Calculated properties

[r²SCAN+rVV10] cubic Sc4Sb3 [I-43d], (321) slab: specific surface energy = 1.19 J/m^2
[r2SCAN] tetragonal MgPd7As2 [I4/mmm]: atomic volume = 16.1 Å^3/atom
[HSE06] CaVSiO5 [C2/c]: atomic volume = 11.2 Å^3/atom
[r2SCAN] orthorhombic Zr2Zn3Ga3 [Pmmm], (001) slab: specific surface energy = 1.57 J/m^2